First-principles data

CdPt₂Ca₂ (Immm) | r²SCAN+SOC (remark: not checked against measurements) | electron-phonon interaction constant lambda 0.240 | electron–phonon transport coupling parameter λtr for current along a 0.247 | transport electron-phonon coupling constant λtr along b 0.243 | λtr along the c axis 0.208 | logarithmic average phonon frequency ω_log 11.0 meV
Pt₂W (Immm) | RPBE (remark: not checked against measurements) | electron-phonon interaction constant lambda 0.494 | electron–phonon transport coupling parameter λtr for current along a 0.668 | transport electron-phonon coupling constant λtr along b 0.485 | λtr along the c axis 0.527 | logarithmic average phonon frequency ω_log 13.8 meV
Rh₃Li (Imm2) | r²SCAN+SOC (remark: not checked against measurements) | electron-phonon interaction constant lambda 0.413 | electron–phonon transport coupling parameter λtr for current along a 0.475 | transport electron-phonon coupling constant λtr along b 0.429 | λtr along the c axis 0.441 | logarithmic average phonon frequency ω_log 19.2 meV
Ir₃Li (Imm2) | RPBE (remark: not checked against measurements) | electron-phonon interaction constant lambda 0.455 | electron–phonon transport coupling parameter λtr for current along a 0.503 | transport electron-phonon coupling constant λtr along b 0.471 | λtr along the c axis 0.490 | logarithmic average phonon frequency ω_log 14.9 meV